Computed values

Sr$_7$Co$_6$O$_{19}$ [P2/c]; r2SCAN meta-GGA; shear modulus μ 55 GPa; Young's modulus (Y) 144 GPa
ZnBe$_2$Te$_3$ [Imm2]; HSE06 hybrid DFT; calculated band-gap energy 2.67 eV
SrCu2Sb2 [C2/m]; r2SCAN meta-GGA; average energy of a set of vacancies 0.76 eV
Ba$_3$WO$_6$ [Fm$\bar{3}$m]; r2SCAN meta-GGA; mean atomic volume 17.3 Å³ per atom
Ta$_5$Ge$_3$ [I4/mcm]; r2SCAN meta-GGA; adsorption energy E$_{ads}$ of H at the r2SCAN level -1.20 eV; DFT-r2SCAN OH adsorption energy -2.422 eV; ΔE(H*) − ΔE(OH*) computed with r2SCAN 1.22 eV
chalcopyrite CdSiAs$_2$; HSE06+D3; calculated smallest valence-to-conduction band separation at the same k-point 1.69 eV; bandgap calculated with spin–orbit coupling (SOC) 1.64 eV; crystallographic density D$_x$ 5.24 g/cm³; energy above the convex hull of competing phases -45 meV/atom [measured: band gap = 1.55 eV (chalcopyrite, 298 K, direct), density = 5.117 g/cm³ (chalcopyrite, X-ray)]
La$_2$Pd$_{12}$Si$_7$ [P$\bar{6}$], spin-paired calculation; r2SCAN meta-GGA; crystallographic density D$_x$ 8.61 g/cm³; cohesive energy per atom 5.08 eV atom⁻¹; total DOS at the Fermi energy 0.29 per eV per atom
HfSn$_{15}$O$_{32}$ [Fmmm]; r2SCANh; mean atomic volume 12.0 Å³ per atom
La$_3$Pd$_4$Ga$_7$ [C2/m]; r2SCAN meta-GGA; calculated band-gap energy 0.00 eV
CaB$_2$C$_2$ [I4/mcm]; HSE06 hybrid DFT; enthalpy of formation -0.35 eV atom⁻¹
LaPdSb [P6$_3$/mmc], (11$\bar{2}$4) surface; r2SCAN meta-GGA; surface energy per unit area 0.93 J m⁻²
Sr$_5$Ru$_{19}$P$_{12}$ [P$\bar{6}$2m]; r2SCAN meta-GGA; crystallographic density D$_x$ 8.19 g/cm³; energy above the convex hull of competing phases 107 meV/atom; cohesive energy per atom 5.40 eV atom⁻¹; total DOS at the Fermi energy 0.71 per eV per atom